yttrium(III) oxide [R-3c, #167], (0001) face, slab thickness = 5.1 Å by GGA-PBE => mean distance to the nearest neighbour 2.112 Å, distance between the film's outermost nuclei 3.742 Å, shortest distance between two atoms 2.071 Å
Co2CuNi2, (001) film, roughly 12 angstroms thick, using the ordered phase's crystallographic axes, outermost cobalt atoms replaced by ruthenium by GGA-PBEsol => mean distance to the nearest neighbour 2.440 Å, height between the outermost atoms 11.32 Å, distance from a replaced site to the nearest atom of the rest of the film 2.448 Å
Sc2Sb2SeS3Te2, sheet by GGA-PBE => mean distance to the nearest neighbour 2.697 Å, height between the outermost atoms 6.707 Å, lattice constant a 4.014 Å, lattice constant b 6.946 Å, mean distance from Se to its 3 nearest neighbours 2.792 Å, mean distance from S to its 3 nearest neighbours 2.575 Å
HfN2Ti [P4/mmm, #123], (110) face, slab thickness = 6.5 Å by LDA => mean distance to the nearest neighbour 2.100 Å, distance between the film's outermost nuclei 4.472 Å, shortest distance between two atoms 1.981 Å
CdMgTe2 [R3m, #160], (11-20) face, slab thickness = 9.3 Å by GGA-PBE => mean distance to the nearest neighbour 2.785 Å, distance between the film's outermost nuclei 7.502 Å, shortest distance between two atoms 2.761 Å
Ge2NbTi [Cmmm, #65], (010) face, slab thickness = 4.7 Å by GGA-PBEsol => mean distance to the nearest neighbour 2.606 Å, distance between the film's outermost nuclei 2.321 Å, shortest distance between two atoms 2.590 Å
Al2As3Ga3Sb2 [I-4m2, #119], (100) face, slab thickness = 6.3 Å by GGA-PBE => mean distance to the nearest neighbour 2.530 Å, distance between the film's outermost nuclei 4.948 Å, shortest distance between two atoms 2.475 Å
CdMnTe2 [P-3m1, #164], (11-20) face, slab thickness = 4.1 Å by LDA => mean distance to the nearest neighbour 2.794 Å, distance between the film's outermost nuclei 2.886 Å, shortest distance between two atoms 2.764 Å
silicon dioxide [Pna2_1, #33], (010) face, slab thickness = 10.7 Å by GGA-PBE => mean distance to the nearest neighbour 1.601 Å, distance between the film's outermost nuclei 9.742 Å, shortest distance between two atoms 1.523 Å
indium bismuthide [P4/nmm, #129], (001) face, slab thickness = 9.7 Å by GGA-PBEsol => mean distance to the nearest neighbour 3.051 Å, distance between the film's outermost nuclei 8.506 Å, shortest distance between two atoms 3.029 Å
IrCuAl2 [P4/mmm], (110) surface, 12.6 Å film by GGA-PBEsol => mean distance to the nearest neighbour 2.528 Å, distance between the film's outermost nuclei 10.86 Å, shortest distance between two atoms 2.469 Å
Al2CoCu [Pmn2_1, #31], (100) face, slab thickness = 8.3 Å by GGA-PBEsol => mean distance to the nearest neighbour 2.413 Å, distance between the film's outermost nuclei 6.797 Å, shortest distance between two atoms 2.341 Å
AsGa2N [R3m, #160], (11-20) face, slab thickness = 7.1 Å by GGA-PBEsol => mean distance to the nearest neighbour 2.041 Å, distance between the film's outermost nuclei 6.616 Å, shortest distance between two atoms 1.885 Å
Sr [Im-3m], (001) surface, 11.7 Å film by r²SCAN => mean distance to the nearest neighbour 4.183 Å, distance between the film's outermost nuclei 9.798 Å, shortest distance between two atoms 4.157 Å
NiPdSi2 [Pmn2_1, #31], (100) face, slab thickness = 8.5 Å by GGA-PBEsol => mean distance to the nearest neighbour 2.293 Å, distance between the film's outermost nuclei 6.701 Å, shortest distance between two atoms 2.210 Å
Mo3SSe5 [Cm, #8], sheet, 1-layer by PBE+D3(BJ) => mean distance to the nearest neighbour 2.485 Å, height between the outermost atoms 3.414 Å, lattice constant a 3.261 Å, lattice constant b 16.93 Å